Computed values

1. amorphous InGaZnO4 of low density (5.24 g/cm³), O atom (bonded to 2 Ga and 1 Zn at 1.85 to 1.99 Å), defect-free, quenched sample 8: r2SCAN meta-GGA (remark: such values missed their lab check; a learned potential made the glass) nuclear quadrupole coupling constant C_Q of ¹⁷O 3.97 MHz, quadrupole asymmetry parameter η 0.87